{"formula": "clean (001) face of HfO2 in the monoclinic phase", "case": "Mo atom (in F4Mo; bonded to 4 F, and to 2 O of the surface) of reacted MoF6 (split into F4Mo (on Hf and O) and 2 × F (on Hf)), adsorbed at a surface density of 0.95 × 10¹⁴ per cm²", "xc": "r²SCAN ΔSCF on r²SCAN+rVV10 geometries", "remark": "not checked against measurements; the surface is metastable, as it has a lower form; other products may be lower; less sure for a transition metal in a compound", "initial-state part of the Mo 3d5/2 shift (relative to Mo bonded to 6 F in gaseous MoF6) [eV]": -1.34}
{"formula": "clean (10-10) surface of GaN", "case": "Mo atom (bonded to 6 F, and to N of the surface) of intact adsorbed MoF6, adsorbed at a surface density of 1.01 × 10¹⁴ per cm²", "xc": "r²SCAN ΔSCF on r²SCAN+rVV10 geometries", "remark": "not checked against measurements; less sure for a transition metal in a compound", "initial-state part of the Mo 3d5/2 shift (relative to Mo bonded to 6 F in gaseous MoF6) [eV]": -2.09}